[HSE06+D3(BJ)] C4H6I2N2Zn (Cmcm), 4 GPa: electron effective mass = 1.43 m0
[DFT (r2SCAN)] ordered Sn0.8Ge0.2Te (I4), +3% biaxial strain in (001), no Poisson relaxation: electron effective mass = 0.22 m0